Calculated properties

crystal	symmetry	measured	functional	result
CsCl-type LaMg	-	a = 3.965 Å (CsCl type, 298 K)	PBE	a-axis length 3.965 Å; mass density 4.347 g/cc; mean nearest-neighbor separation 3.434 Å; d_min(Mg–first shell) 3.434 Å; maximum distance from Mg to its first-shell neighbors 3.434 Å
trigonal Sn₂Si₄C₅Ge	P3m1	-	rev-vdW-DF2	a-axis length 3.167 Å; lattice constant c 19.33 Å; mass density 4.771 g/cc; mean nearest-neighbor separation 1.999 Å; d_min(Si–first shell) 1.884 Å; maximum distance from Si to its first-shell neighbors 1.935 Å